Computed values

Q: What does DFT-PBEsol give for TiGeO4 (space group Cmmm) (+1% biaxial strain in the (010) plane)?
A: The theoretical energy gap is 1.16 eV.

Q: What does optB86b-vdW give for InBNSb (space group Cm)?
A: The theoretical energy gap is 0.00 eV.

Q: What does PBE0@PBE give for ordered In0.2Ga0.8P (space group Imm2)?
A: The theoretical energy gap is 2.64 eV.

Q: What does HSEsol give for HfZrSn2O8 (space group Pmmm)?
A: The theoretical energy gap is 3.27 eV.